Simulation summary

## CuAu-ordered In0.5Al0.5As, (112)-oriented surface
RPBE results
adsorption energy of whole NH3 in RPBE: -1.04 eV

## TiNb4C4 in C2/m, (101)-oriented surface
RPBE results
adsorption energy of whole NH3 in RPBE: -0.63 eV

## TiNbB2 in Amm2, (001)-oriented surface
RPBE results
adsorption energy of whole NH3 in RPBE: -0.71 eV

## BaSrBi3 in Pnna, (101) surface
RPBE results
adsorption energy of whole NH3 in RPBE: -0.59 eV

## HfTi3N4 in Cmmm, (201) surface
RPBE results
adsorption energy of whole NH3 in RPBE: -0.58 eV

## ZrNi4In in F-43m, (100)-oriented surface
RPBE results
adsorption energy of whole NH3 in RPBE: -0.89 eV

## MgTi3Co4 in R-3m, (0001)-oriented surface
RPBE results
adsorption energy of whole NH3 in RPBE: -0.58 eV

## ThHg2 in P63/mmc, (10-12) surface
RPBE results
adsorption energy of whole NH3 in RPBE: -0.75 eV

## ordered CuIn0.5Ga0.5O2 in P-3m1, (10-10)-oriented surface
RPBE results
adsorption energy of whole NH3 in RPBE: -0.58 eV

## La2AuZn3 in Fmmm, (111)-oriented surface
RPBE results
adsorption energy of whole NH3 in RPBE: -0.57 eV

## Th4Si3S in Cmmm, (201)-oriented surface
RPBE results
adsorption energy of whole NH3 in RPBE: -0.73 eV

## Sc2TiN3 in I4/mmm, (001) surface
RPBE results
adsorption energy of whole NH3 in RPBE: -0.29 eV